Calculated properties

formula	system	theory	remark	result
amorphous Ga-Zn oxide (Ga:Zn = 1:2)	Zn atom (bonded to 4 O; 3.60 Å from the defect) at an O vacancy with one H 3.9 Å away (charge -1; as H on metal; the missing O was bonded to 1 Ga and 3 Zn; the metals nearest to the vacant site are Zn at 1.5 Å, Zn at 1.6 Å, Zn at 1.8 Å, Zn at 2.0 Å and Zn at 3.3 Å)	HSE06 on r2SCAN geometries	such values missed their lab check; a learned potential made the glass; metals trap two of the electrons, and in HSE06 such forms are almost never as stable as charge +1	⁶⁷Zn C_Q -22.9 MHz
a-InZnO (In:Zn = 1:2)	Zn atom (bonded to 4 O; 3.02 Å from the defect) at an O vacancy (charge +2; the missing O was bonded to 1 In and 3 Zn; nearest metals Zn at 2.5 Å, In at 2.8 Å, Zn at 2.9 Å, Zn at 3.0 Å and Zn at 3.1 Å)	r2SCAN	such values missed their lab check; a learned potential made the glass	⁶⁷Zn C_Q -23.6 MHz; asymmetry parameter η of the electric field gradient tensor 0.23
amorphous Ga-Zn oxide (Ga:Zn = 1:1)	Zn atom (neighbours O at 1.88, 1.89 and 1.90 Å; nearest metal Zn at 2.80 Å; 2.51 Å from the defect) at an O vacancy (charge +2; the missing O was bonded to 2 Ga and 1 Zn; nearest metals Zn at 2.5 Å, Ga at 2.9 Å, Ga at 2.9 Å, Zn at 2.9 Å and Ga at 3.1 Å)	r2SCAN	such values missed their lab check; a learned potential made the glass; includes a lasting rearrangement of the glass	⁶⁷Zn C_Q 51.7 MHz; asymmetry parameter η of the electric field gradient tensor 0.35
a-InZnO (In:Zn = 1:3)	Zn atom (bonded to 4 O; 3.10 Å from the defect) at interstitial H (charge -1; as H on metal; nearest metals Zn at 1.6 Å, In at 1.9 Å, Zn at 2.4 Å, Zn at 3.1 Å and Zn at 3.4 Å)	r2SCAN	such values missed their lab check; a learned potential made the glass; usually not the lowest form at this charge; the sign means little, as η is near 1	⁶⁷Zn C_Q -12.4 MHz; asymmetry parameter η of the electric field gradient tensor 0.99
a-GaZnO (Ga:Zn = 1:5)	Zn atom (bonded to 4 O; 3.57 Å from the defect) at interstitial H (charge +1; as a hydroxyl; nearest metals Zn at 2.3 Å, Zn at 2.5 Å, Zn at 2.5 Å, Zn at 2.6 Å and Zn at 2.7 Å)	LAK on r2SCAN geometries	such values missed their lab check; a learned potential made the glass	⁶⁷Zn C_Q 15.8 MHz
a-InZnO (In:Zn = 1:5)	Zn atom (bonded to 4 O; 3.63 Å from the defect) at an O vacancy (charge 0; the missing O was bonded to 1 In and 3 Zn; nearest metals Zn at 1.7 Å, In at 1.8 Å, Zn at 2.1 Å, Zn at 2.2 Å and Zn at 3.2 Å)	LAK on r2SCAN geometries	such values missed their lab check; a learned potential made the glass; includes a lasting rearrangement of the glass	⁶⁷Zn C_Q 21.3 MHz
a-In–Ga–Zn–O with cation ratio In:Ga:Zn = 2:1:3	Zn atom (bonded to 4 O at 1.83 to 2.25 Å), defect-free quenched configuration #7	LAK on r2SCAN geometries	such values missed their lab check; a learned potential made the glass	⁶⁷Zn C_Q -32.9 MHz